CoF$_6$RaTl (space group F$\bar{4}$3m) was studied in r2SCAN+U, where its energy of formation equals -2.82 eV per atom.

Within DFT-r2SCAN, AlGe$_2$Yb$_2$ (space group P4/mbm) is found to have an energy of formation of -0.71 eV per atom.

Within r2SCAN+rVV10, Tl4ZrS4 (space group P21/c) is found to have an energy of formation of -0.87 eV per atom.

AgSnF3 (space group R3c) was studied in r2SCAN+rVV10, where its energy of formation equals -1.99 eV per atom.

BiLu$_2$O$_6$Sb (space group R3) was studied in r2SCAN+D4, where its energy of formation equals -2.58 eV per atom.

LaB2C2 (space group P4/mbm) was studied in r2SCAN+rVV10, where its energy of formation equals -0.54 eV per atom.

Within r2SCAN+rVV10, In4Sn (space group P21/m) is found to have an energy of formation of 0.01 eV per atom.

Within DFT-r2SCAN, Mg$_2$O$_6$SiTi (space group R$\bar{3}$) is found to have an energy of formation of -3.06 eV per atom.